amorphous SiO2 surface at a coverage of 4.1 OH per nm², surface Si atom (bonded to 3 O, and to C of the adsorbate; 3.5 Å below the adsorbate-free surface's top heavy atom) beside reacted AlMe2(OiPr) (split into C4H10AlO (on O) and CH3 (on Si)), surface coverage 0.69 nm⁻² by r2SCAN+rVV10 (remark: one small patch, and a learned potential made the glass; the surface is metastable, as it has a lower form; other products may be lower) → shortest Si–O bond 1.62 Å, longest Si–O bond length 1.63 Å, Si–C bond length to the adsorbate 1.85 Å